{"compound": "Li5Ni3Co2O10", "space_group": "P-1", "method": "r²SCAN+U", "closest Co–O contact distance [angstrom]": 1.83, "closest Ni–O contact distance [angstrom]": 1.92, "closest Li–O contact distance [angstrom]": 1.99}
{"compound": "CaPd2Zn2", "space_group": "I4/mmm", "method": "r2SCAN meta-GGA", "closest Pd–Zn contact distance [angstrom]": 2.53, "closest Ca–Pd contact distance [angstrom]": 3.17}
{"compound": "RbPu2Br6", "space_group": "P-31m", "method": "r²SCAN+rVV10", "closest Pu–Br contact distance [angstrom]": 2.94, "closest Rb–Br contact distance [angstrom]": 3.38}
{"compound": "Sc6Sb5As", "space_group": "C2/m", "method": "r2SCAN meta-GGA", "closest Sc–As contact distance [angstrom]": 2.79, "closest Sc–Sb contact distance [angstrom]": 2.91}
{"compound": "C8H8N2Na2O14U", "space_group": "P-1", "method": "r²SCAN+U", "closest O–H contact distance [angstrom]": 0.97, "closest C–O contact distance [angstrom]": 1.22, "closest C–N contact distance [angstrom]": 1.33, "closest U–O contact distance [angstrom]": 1.78, "closest Na–O contact distance [angstrom]": 2.34}
{"compound": "scandium thiophosphate", "space_group": "P21/c", "method": "r²SCAN+rVV10", "closest P–S contact distance [angstrom]": 2.00, "closest Sc–S contact distance [angstrom]": 2.56}
{"compound": "LiRhSnO4", "space_group": "Imma", "method": "r2SCAN meta-GGA", "closest Li–O contact distance [angstrom]": 2.00, "closest Rh–O contact distance [angstrom]": 2.06, "closest Sn–O contact distance [angstrom]": 2.06}
{"compound": "Cs2AgSrF6", "space_group": "I4/mmm", "method": "r2SCAN meta-GGA", "closest Ag–F contact distance [angstrom]": 2.07, "closest Sr–F contact distance [angstrom]": 2.37, "closest Cs–F contact distance [angstrom]": 3.23}
{"compound": "Ba2Rh4SnSb3", "space_group": "P-4m2", "method": "r2SCAN meta-GGA", "closest Rh–Sb contact distance [angstrom]": 2.68, "closest Rh–Sn contact distance [angstrom]": 2.68, "closest Ba–Sb contact distance [angstrom]": 3.54}
{"compound": "Nb6MnRh", "space_group": "Pm-3", "method": "r2SCAN meta-GGA", "nearest-neighbour Nb–Nb distance [angstrom]": 2.57, "closest Nb–Mn contact distance [angstrom]": 2.88, "closest Nb–Rh contact distance [angstrom]": 2.88}
{"compound": "Rb3Ce2US6", "space_group": "C2/m", "method": "r²SCAN+rVV10", "closest U–S contact distance [angstrom]": 2.84, "closest Ce–S contact distance [angstrom]": 2.88, "closest Rb–S contact distance [angstrom]": 3.33}
{"compound": "AcNiReO6", "space_group": "P312", "method": "r²SCAN+U", "closest Re–O contact distance [angstrom]": 1.88, "closest Ni–O contact distance [angstrom]": 2.04, "closest Ac–O contact distance [angstrom]": 2.53}
{"compound": "MnInTiS3", "space_group": "Cmcm", "method": "r2SCAN meta-GGA", "closest Mn–S contact distance [angstrom]": 2.33, "closest Ti–S contact distance [angstrom]": 2.48, "closest In–S contact distance [angstrom]": 2.93}
{"compound": "MnPaO3", "space_group": "R-3c", "method": "r²SCAN+U", "closest Mn–O contact distance [angstrom]": 2.01, "closest Pa–O contact distance [angstrom]": 2.28}
{"compound": "Hf4InC2P", "space_group": "P-6m2", "method": "r2SCAN meta-GGA", "closest Hf–C contact distance [angstrom]": 2.28, "closest Hf–P contact distance [angstrom]": 2.63, "closest Hf–In contact distance [angstrom]": 3.12}
{"compound": "Ti3Pd4In", "space_group": "Pmma", "method": "r2SCAN meta-GGA", "closest Ti–Pd contact distance [angstrom]": 2.71, "closest Pd–In contact distance [angstrom]": 2.81}
{"compound": "VMoN2", "space_group": "P63/mmc", "method": "r2SCAN meta-GGA", "closest V–N contact distance [angstrom]": 2.12, "closest Mo–N contact distance [angstrom]": 2.14}
{"compound": "Ba2Sc2Sb2P", "space_group": "I4/mmm", "method": "r²SCAN+rVV10", "closest Sc–P contact distance [angstrom]": 2.48, "closest Ba–P contact distance [angstrom]": 3.07, "closest Sc–Sb contact distance [angstrom]": 3.22}
{"compound": "Cu3Ag", "space_group": "C2/m", "method": "r2SCAN meta-GGA", "nearest-neighbour Cu–Cu distance [angstrom]": 2.47, "closest Cu–Ag contact distance [angstrom]": 2.60}
{"compound": "Ba2Ir2In3", "space_group": "C2/m", "method": "r2SCAN meta-GGA", "closest Ir–In contact distance [angstrom]": 2.72, "closest Ba–Ir contact distance [angstrom]": 3.14}
{"compound": "BaEuI2F2", "space_group": "P4mm", "method": "r²SCAN+rVV10", "closest Eu–F contact distance [angstrom]": 2.55, "closest Ba–F contact distance [angstrom]": 2.64, "closest Eu–I contact distance [angstrom]": 3.45, "closest Ba–I contact distance [angstrom]": 3.49}
{"compound": "Na2HfSe2S", "space_group": "C2/m", "method": "r2SCAN meta-GGA", "closest Hf–S contact distance [angstrom]": 2.56, "closest Hf–Se contact distance [angstrom]": 2.68, "closest Na–S contact distance [angstrom]": 2.82, "closest Na–Se contact distance [angstrom]": 2.89}
{"compound": "Y4SnC2Bi", "space_group": "P-6m2", "method": "r2SCAN meta-GGA", "closest Y–C contact distance [angstrom]": 2.48, "closest Y–Sn contact distance [angstrom]": 3.32, "closest Y–Bi contact distance [angstrom]": 3.33}
{"compound": "BaCaAu2P2", "space_group": "P-3m1", "method": "r2SCAN meta-GGA", "closest Au–P contact distance [angstrom]": 2.51, "closest Ca–Au contact distance [angstrom]": 3.13, "closest Ba–P contact distance [angstrom]": 3.39}